Calculated properties

Calculations on the monoclinic C$_{12}$H$_6$KN$_4$O$_2$S(10$\bar{1}$) surface [P2$_1$/m, #11] (H termination above H, C, half a layer of H, C, H, C, CH and N, from the bulk band edges) with DFT-HSE06 yield an electron affinity of 3.28 eV.

With r2SCAN+U+rVV10, we obtain for the (021) surface of Rb3Ti2Cl9 [Cmc21] (ending in Cl over Rb, from the bulk band edges) an electron affinity of 3.51 eV.

With r2SCAN+rVV10, we obtain for the (101) surface of In3SbS6 [P21/m] (ending in half a plane of Sb over 3 S, from the bulk band edges) an electron affinity of 3.98 eV.

Calculations on the (102) surface of CoSi3P3 [P21] (ending in Si over P, from the bulk band edges) with DFT-HSE06 yield an electron affinity of 4.20 eV.

Calculations on the monoclinic Bi3 P1 S3(001) surface [P2$_1$/m, #11] (S termination above Bi$_2$P, from the bulk band edges) with DFT-HSE06 yield an electron affinity of 3.86 eV.

With DFT-HSE06, we obtain for the (100) surface of Ge5Te4S [Imm2] (ending in Ge5Te4S over Ge5Te4S, from the bulk band edges) an electron affinity of 3.96 eV.

With DFT-r2SCAN, we obtain for the (100) surface of Sr2BiV3O11 [P-1] (ending in O over O, from the bulk band edges) an electron affinity of 3.82 eV.

With DFT-HSE06, we obtain for the monoclinic B2 Ba2 Ca1 O6(20$\bar{1}$) surface [C2/m, #12] (BO termination above Ba, from the bulk band edges) an electron affinity of 0.26 eV.

Calculations on the trigonal ordered Mg$_{0.2}$Zn$_{0.8}$S(11$\bar{2}$0) surface [P3m1, #156] (MgZn$_4$S$_5$ termination above MgZn$_4$S$_5$, from the bulk band edges) with DFT-r2SCAN yield an electron affinity of 3.43 eV.

Calculations on the trigonal In1 La1 O6 Te1(11$\bar{2}$2) surface [P312, #149] (O termination above O, from the bulk band edges) with DFT-r2SCAN yield an electron affinity of 3.80 eV.

Calculations on the monoclinic Ba1 O6(22$\bar{1}$) surface [C2/c, #15] (O termination above half a layer of O, half a layer of O and BaO, from the bulk band edges) with DFT-r2SCAN yield an electron affinity of 4.37 eV.

Calculations on the monoclinic La1 Mo2 O9 Sb1(10$\bar{1}$) surface [C2/c, #15] (Sb termination above half a layer of O, O, O, Mo, half a layer of O and MoO, from the bulk band edges) with DFT-r2SCAN yield an electron affinity of 3.43 eV.

With DFT-r2SCAN, we obtain for the monoclinic Ca3 P4 Si2(010) surface [P2$_1$/c, #14] (Ca$_2$P termination above P, from the bulk band edges) an electron affinity of 3.27 eV.

Calculations on the trigonal Ca2 O3 V1(10$\bar{1}$2) surface [P$\bar{3}$m1, #164] (Ca2 O3 V1 termination above Ca2 O3 V1, from the bulk band edges) with r2SCAN+U yield an electron affinity of -0.29 eV.

Calculations on the monoclinic Ba3 In2 P4(110) surface [C2/c, #15] (InP termination above Ba, from the bulk band edges) with DFT-HSE06 yield an electron affinity of 2.05 eV.

Calculations on the CaTi2O4-type MgCr$_2$O$_4$(001) surface (MgO termination above O, from the bulk band edges) with r2SCAN+U yield an electron affinity of 3.12 eV.